DFT results

When Zr4InC2Te [P-6m2] is calculated with r2SCAN, the plasma frequency is 3.02 eV, the root-mean-square Fermi velocity is 5.70 ×10⁵ m/s, the resistivity–mean free path product (ρλ) is 31.5 ×10⁻¹⁶ Ω m², the smallest principal plasma frequency is 1.79 eV, the largest intraband plasma frequency is 3.48 eV and the ρ0λ along the best axis is 24.0 ×10⁻¹⁶ Ω m².
We ran r2SCAN+rVV10 shifted to the HSE06 gap on C10H8Cl2N2O2 [Cc] and found that its refractive index in the long-wavelength limit is 1.77, its ε∞ is 3.12, its refractive index at 589 nm is 1.80, its static electronic birefringence is 0.138, its birefringence at a wavelength of 589 nm is 0.153 and its Abbe's number is 28.
When Ti4GaC2Se [P-6m2] is calculated with r2SCAN, the 400–700 nm absorption cross section per volume of a sphere in water in the small-particle limit is 15 μm²/μm³ and the 700–1350 nm absorption cross section per volume of a sphere in water in the small-particle limit is 5.5 μm²/μm³.
We ran r2SCAN+rVV10 on HgSe2·2NH3 [P-1] and found that its per-atom electron population of the occupied Se(4p) states is 4.4 and its selenium 4p band centre (filled states only, valence band top at zero) is -2.75 eV.
When TmMn2 [P63/mmc] is calculated with r2SCAN (remark: metallic, and in good metals electrons carry most of the heat), the ratio of bulk to shear moduli (K/G) is 1.27, the longitudinal speed of sound is 3.86 km s⁻¹, the shear sound velocity is 2.39 km s⁻¹, the Debye sound velocity vD is 2.64 km s⁻¹, the Debye temperature is 293 K and the κph,min is 0.67 W/m-K.
When ordered Ga0.5Al0.5N [P3m1] is calculated with r2SCAN, the per-atom electron population of the occupied N(2p) states is 4.4 and the nitrogen 2p band centre (filled states only, valence band top at zero) is -2.62 eV.
When CaSc5Zn6 [Immm] is calculated with r2SCAN, the EFG Vzz (Ca) is -0.58 ×10²¹ V/m², the electric field gradient asymmetry η at the calcium nucleus is 0.66, the absolute value of the nuclear quadrupole coupling constant of calcium is 0.577 MHz and the highest ν_NQR(Ca) is 0.118 MHz.
When Ag2PtCl2F4 [C2/m] is calculated with r2SCAN, the electron density-of-states effective mass is 2.0 m_0, the effective density of states for electrons at T = 300 K is 6.9e+19 cm^-3, the E_CB2 − E_CB1 is 1.26 eV, the hole effective mass is 3.0 m_0, the hole DOS effective mass is 8.8 m_0 and the effective valence band density of states (300 K) is 6.5e+20 cm^-3.
We ran r2SCAN+rVV10 on Cs4NpPu3Se8 [R-3m] and found that its hole effective mass mh* in the (001) plane is 4.6 m_0.
When Sr6Te5Se [C2/m] is calculated with r2SCAN+rVV10, the bulk elastic modulus is 38 GPa.
When ZrPd5 [C2/m] is calculated with r2SCAN, the elastic stiffness C44 is 92.4 GPa, the elastic stiffness C55 is 62.7 GPa, the elastic stiffness C66 is 87.0 GPa, the elastic stiffness C15 is 21.4 GPa, the elastic stiffness C25 is 1.3 GPa and the elastic stiffness C35 is -25.7 GPa.
When NbCoNiRh [Pmmm] is calculated with r2SCAN, the absolute value of the nuclear quadrupole coupling constant of cobalt is 34.0 MHz, the highest ν_NQR(Co) is 7.07 MHz, the EFG Vzz (Ni) is 1.73 ×10²¹ V/m², the electric field gradient asymmetry η at the nickel nucleus is 0.52, the absolute value of the nuclear quadrupole coupling constant of nickel is 6.77 MHz and the highest ν_NQR(Ni) is 3.53 MHz.